First-principles data

Formula & Space group & System & Method & Remark & Result \\
\hline
trigonal ScInGaN$_{3}$ & P$\bar{3}$m1 & silicon substituting for nitrogen (next to 3 Ga and 3 In), 1 out of 24 & r2SCAN & doubtful & net spin moment of the cell 0.375 μB; largest spin moment on one atom 0.079 μB \\
rhombohedral Mn$_{2}$InTaO$_{6}$ & R3 & thallium substituting for indium, 1 out of 4 & TM & - & net spin moment of the cell 0.001 μB; largest spin moment on one atom 4.404 μB \\
monoclinic GaAl$_{5}$P$_{4}$As$_{2}$ & Cm & neutral arsenic monovacancy (next to 2 Al and 2 Ga), 36-atom host supercell & MS2 & doubtful & net spin moment of the cell 0.481 μB; largest spin moment on one atom 0.038 μB \\
trirutile-type nickel tantalate & - & tin substituting for tantalum, 1 out of 8 & AM05+U & - & net spin moment of the cell 7.007 μB; largest spin moment on one atom 1.795 μB \\
hexagonal MnWN$_{2}$ & P6$_{3}$/mmc & neutral tungsten monovacancy, 32-atom host supercell & PBEsol & doubtful & net spin moment of the cell 19.06 μB \\
clinopyroxene manganese metagermanate & - & antimony substituting for germanium, 1 out of 8 & r²SCAN+rVV10 & not the ground state & net spin moment of the cell 39 μB; largest spin moment on one atom 4.345 μB \\
2H-copper aluminum dioxide & - & antimony substituting for copper, 1 out of 8 & r2SCAN & doubtful: the moment doesn't fit the electron count, so bands are partly filled on this k-mesh & net spin moment of the cell 0.877 μB; largest spin moment on one atom 0.157 μB \\
rhombohedral Be$_{2}$BO$_{3}$F & R$\bar{3}$c & hydrogen substituting for oxygen, 1 out of 18 & r²SCAN+D3(BJ) & - & net spin moment of the cell 1 μB; largest spin moment on one atom 0.042 μB \\
bridgmanite (magnesium metasilicate) & Pnma & tantalum substituting for magnesium, 1 out of 8 & r2SCAN & doubtful: the moment doesn't fit the electron count, so bands are partly filled on this k-mesh & net spin moment of the cell 1.516 μB; largest spin moment on one atom 0.971 μB \\
monoclinic BeZnSe$_{2}$ & Cm & neutral beryllium monovacancy (site 2 of 2), 32-atom host supercell & HSE12 & doubtful & net spin moment of the cell 2 μB \\
Hg2Mo2O7 & P-1 & Ag substituting for Hg (site 2 of 2), 1 in 8 & LDA & - & net spin moment of the cell 0.943 μB; largest spin moment on one atom 0.311 μB \\
triclinic CsAg$_{3}$F$_{6}$ & P1 & neutral silver self-interstitial, 30-atom host supercell & PBEsol & doubtful: the moment doesn't fit the electron count, so bands are partly filled on this k-mesh & net spin moment of the cell 0.657 μB; largest spin moment on one atom 0.251 μB \\